{"formula": "La₂Mn₁₂P₇", "sg": "No. 174", "xc": "r²SCAN", "d_NN(Mn–P) [Å]": 2.32, "d_NN(La–P) [Å]": 3.01}
{"formula": "BaNi2As4", "sg": "I4/mmm", "xc": "r²SCAN", "d_NN(Ni–As) [Å]": 2.29, "d_NN(Ba–As) [Å]": 3.48}
{"formula": "NaTlF₂", "sg": "No. 129", "xc": "r2SCAN+rVV10", "d_NN(Na–F) [Å]": 2.13, "d_NN(Tl–F) [Å]": 2.58}
{"formula": "Ta3Ir4Al", "sg": "P4/mmm", "xc": "r²SCAN", "d_NN(Ir–Al) [Å]": 2.59, "d_NN(Ta–Ir) [Å]": 2.79}